DFT results

Within r2SCAN+rVV10, GePS (Pnna) (at 600 K) is found to have a cubic force at classical thermal amplitudes (% of harmonic) of 21, a percentage share of four-phonon interactions in the scattering of heat-conducting phonons of 18 and a percentage of lattice thermal conductivity from wave-like tunnelling of 5.
monoclinic lutetium nickelate (at 300 kelvin) was studied in r2SCAN+U, where its cubic force at classical thermal amplitudes (% of harmonic) equals 16, its percentage share of four-phonon interactions in the scattering of heat-conducting phonons equals 8 and its percentage of lattice thermal conductivity from wave-like tunnelling equals 7.
Within r2SCAN, niobium gallium carbide MAX phase (P63/mmc) (at 600 kelvin) is found to have a cubic force at classical thermal amplitudes (% of harmonic) of 18, a percentage share of four-phonon interactions in the scattering of heat-conducting phonons of 9 and a percentage of lattice thermal conductivity from wave-like tunnelling of 2.
MoDyO4F (P21/c) (at 600 kelvin) was studied in r2SCAN, where its cubic force at classical thermal amplitudes (% of harmonic) equals 20, its percentage share of four-phonon interactions in the scattering of heat-conducting phonons equals 29 and its percentage of lattice thermal conductivity from wave-like tunnelling equals 34.
Within r2SCAN, calcium pyroniobate (P-1) (at 600 kelvin) is found to have a cubic force at classical thermal amplitudes (% of harmonic) of 22, a percentage share of four-phonon interactions in the scattering of heat-conducting phonons of 17 and a percentage of lattice thermal conductivity from wave-like tunnelling of 42.
Within r2SCAN+U, NiGeF6 (P-31c) (at 600 kelvin) is found to have a cubic force at classical thermal amplitudes (% of harmonic) of 23, a percentage share of four-phonon interactions in the scattering of heat-conducting phonons of 14 and a percentage of lattice thermal conductivity from wave-like tunnelling of 13.
Within r2SCAN, Rb2Si4O9 (P63/m) (at 600 kelvin) is found to have a cubic force at classical thermal amplitudes (% of harmonic) of 19, a percentage share of four-phonon interactions in the scattering of heat-conducting phonons of 13 and a percentage of lattice thermal conductivity from wave-like tunnelling of 29.
IrScSr3O6 (R-3c) (at 600 kelvin) was studied in r2SCAN, where its cubic force at classical thermal amplitudes (% of harmonic) equals 21, its percentage share of four-phonon interactions in the scattering of heat-conducting phonons equals 10 and its percentage of lattice thermal conductivity from wave-like tunnelling equals 16.